Calculated properties

Pt on the Ni site (Pt<sub>Ni</sub>) in IrNi<sub>2</sub> [#139] (1/18 substitution) was studied in optPBE-vdW, where its substitution energy equals -0.01 eV.
Within PBEsol, As on the Se site (As<sub>Se</sub>) (site 4 of 6) in Cd<sub>5</sub>HgSe<sub>6</sub> [#8] (1/18 substitution) is found to have a substitution energy of 1.97 eV.
Cu on the Ni site (Cu<sub>Ni</sub>) in YNiSi [#109] (1/10 substitution) was studied in LDA (remark: doubtful: it includes the strain energy of another functional's geometry), where its substitution energy equals 0.36 eV.
Mn on the Ru site (Mn<sub>Ru</sub>) in rutile RuO<sub>2</sub> (1/8 substitution) was studied in WC (remark: doubtful: it includes the strain energy of another functional's geometry), where its substitution energy equals -1.69 eV.